{"compound": "Ba3Sr2In4", "space_group": "P-3m1", "system": "Na substituting for Sr, 1 in 8", "method": "r²SCAN", "N(E) within ~0.4 eV of E_F [states/eV per atom]": 0.725}
{"compound": "Ag3Ti3S8", "space_group": "R-3m", "method": "HSE", "N(E) within ~0.4 eV of E_F [states/eV per atom]": 0.247}
{"compound": "GaBa2AsP", "space_group": "Pmmn", "system": "neutral arsenic interstitial (As_{i}), 30-atom cell", "method": "SCAN+rVV10", "N(E) within ~0.4 eV of E_F [states/eV per atom]": 0.311}
{"compound": "Mo2PtAl9", "space_group": "R3", "method": "r2SCAN+SOC", "N(E) within ~0.4 eV of E_F [states/eV per atom]": 0.373}
{"compound": "Mg2LaAg", "space_group": "F-43m", "method": "r2SCAN+D3(BJ)", "N(E) within ~0.4 eV of E_F [states/eV per atom]": 0.551}
{"compound": "Pt2VMoSe8", "space_group": "P2", "method": "rVV10", "N(E) within ~0.4 eV of E_F [states/eV per atom]": 0.408, "spin polarisation in the vicinity of the Fermi level [%]": -11.73, "largest local magnetic moment (spin contribution) [Bohr magnetons]": 0.953}
{"compound": "V2Mo2S3Se5", "space_group": "Pm", "system": "bismuth substitutional on vanadium (Bi_{V}) (site 2 of 2), 1 in 4", "method": "r2SCAN+D3(BJ)", "N(E) within ~0.4 eV of E_F [states/eV per atom]": 0.369, "spin polarisation in the vicinity of the Fermi level [%]": -5.81, "largest local magnetic moment (spin contribution) [Bohr magnetons]": 1.066}
{"compound": "Sr2Ni4Ga3Sn", "space_group": "C222", "system": "Zn substituting for Ni (site 2 of 3), 1 in 12", "method": "r2SCAN+rVV10", "N(E) within ~0.4 eV of E_F [states/eV per atom]": 0.566}
{"compound": "Sc6GeTe5", "space_group": "C2/m", "method": "r2SCAN+SOC", "N(E) within ~0.4 eV of E_F [states/eV per atom]": 0.550}
{"compound": "Pd12Zr3Mg", "space_group": "P4/mmm", "system": "neutral vacant palladium site (VPd) (site 1 of 5), 32-atom cell", "method": "r2SCAN+SOC", "N(E) within ~0.4 eV of E_F [states/eV per atom]": 0.277}
{"compound": "Zn6W", "space_group": "Fm-3m", "method": "GGA-PBEsol", "remark": "doubtful", "N(E) within ~0.4 eV of E_F [states/eV per atom]": 0.555}
{"compound": "Ag3Au2", "space_group": "C2/m", "method": "r2SCAN+SOC", "N(E) within ~0.4 eV of E_F [states/eV per atom]": 0.256}